First-principles data

PBE gives Sn3Ge6SeS5Te3 (P31m, no. 157) an average electron effective mass of 0.32 m_e.